PBEsol predicts that the (101) surface of RhCo2 [P4/nmm] (10.0 Å film) has a density of states within about 0.2 eV of the Fermi energy of 1.405 states/eV per atom, a DOS spin polarization near EF of -32.47 % and a highest spin magnetic moment among all atomic sites of 1.881 μB. r2SCAN gives a substitutional P impurity at the As site (PAs) (site 2 of 2) in Y₄SiAs₂Se [I4̄m2] (1 in 8) a density of states within about 0.4 eV of the Fermi energy of 0.150 states/eV per atom. LDA gives N substituting for C in Mn2ZnC [P63/mmc] (12.5% N) a density of states within about 0.4 eV of the Fermi energy of 0.559 states/eV per atom, a DOS spin polarization near EF of -7.77 %, a net magnetic moment of the simulation cell (spin only) of 31.85 μB and a highest spin magnetic moment among all atomic sites of 2.194 μB. PET-OMat-S (machine-learned potential) predicts that IrFe₂ [Cmcm] (remark: not the ground state) has an atomic volume of 11.7 Å³ per atom. OFR2 predicts that Ni10PbSiAs2 [I4/mmm] has a density of states within about 0.4 eV of the Fermi energy of 0.571 states/eV per atom. r2SCAN gives a substitutional Ag impurity at the Mn site (AgMn) (next to 6 Al and 6 Mn) in gamma2-Al₈Mn₅ [R3m] (1 in 10) an a-axis lattice constant of 12.99 Å, a c of 7.891 Å, an average distance from the dopant site to its 12 nearest neighbors of 2.805 Å and a ΔV/V (per-atom volumes) of 3.106 %. HSE06 predicts that AgNiMg₂ [Fm3̄m] has a density of states within about 0.2 eV of the Fermi energy of 0.333 states/eV per atom and a mean Fermi speed of 10.64 10⁵ m/s. r2SCAN predicts that RbTbCdTe3 [Cmcm] (remark: not the ground state) has a highest spin magnetic moment among all atomic sites of 5.779 μB. HSEsol gives the (100) surface plane of Co₂CaSi₂ [I4/mmm] (5.8 Å film) an E_vac − EF of 4.05 eV. PET-OMAD-S (machine-learned potential) predicts that the (001) surface plane of IrPTe [P2₁3] (12.0 Å film) has a surface formation energy of 1.19 J/m². PBEsol gives Cu2O3 [Fdd2] a Debye temperature ΘD from the average sound velocity of 444.1 K. PBEsol predicts that the (112̄0) surface plane of KClF₂ [R3̄m] (13.0 Å film) has a calculated minimum direct band gap of 3.144 eV. MEAM (force field) gives Pd2Ni [Immm] an atomic volume of 13.7 Å³ per atom. r2SCAN+rVV10 predicts that the (311) surface plane of alpha-Cr (11.5 Å film) has a surface formation energy of 4.25 J/m². Experimentally, Cr (bcc, Im-3m) has a mean surface energy of 2.2 J/m². TM gives a substitutional Cr impurity at the Fe site (CrFe) in FePdCl₄ [I4̄] (1 in 4) a substitution energy of 0.05 eV. PET-OMat-S (machine-learned potential) predicts that a neutral S-on-Te antisite in a sheet of Bi2STeI2 (36-atom cell, from the pure elements) has a formation energy E_f of -0.22 eV.